crystal & functional & static relative permittivity ε_s entering the polaron model \\
\hline
bixbyite In2O3 & r2SCAN & 10.5 \\